Simulation summary

Calculations on Y on the La site (Y_{La}) in La2FeSnO6 (space group R-3) (1 in every 6 substituted) with r2SCAN meta-GGA (remark: not the ground state) yield a total spin magnetic moment of the cell of 12 Bohr magnetons and a maximum local spin moment of 3.568 Bohr magnetons. Calculations on ZrNb2WN4(11-20) surface (space group P3m1) (5.9 Å thin film) with DFT (PBEsol) yield a WF of 3.87 eV. With r2SCAN meta-GGA, we obtain for NbCo4Al5 (space group P4/mmm) a unit-cell parameter a of 2.830 Å and a length of lattice vector c of 15.36 Å. Calculations on B8As3P5 (space group Cm) with PET-MAD-S 1.6 (machine-learned potential) yield an atomic volume of 12.4 Å^3/atom. Calculations on Ge3SeTe2(11-20) surface (space group P3m1) (6.1 Å thin film) with LAK (remark: doubtful: it includes the strain energy of another functional's geometry) yield a γ_surf of 0.30 J/m2. With r2SCAN+SOC, we obtain for As substituting for Pd in Pd (space group Fm-3m) (1 in 27) a N(E) within ~0.4 eV of E_F of 1.484 states/eV per atom. With PET-OMat-S (machine-learned potential), we obtain for AgBS2 (space group R3c) (remark: doubtful: it relaxed to a cell whose proportions differ from the given one's by over 8%) a ΔH_f of -0.31 eV per atom. Calculations on AuCu3-type YSn3(111) surface (space group Pm-3m) (8.0 Å thin film) with r2SCAN meta-GGA yield a WF of 3.95 eV.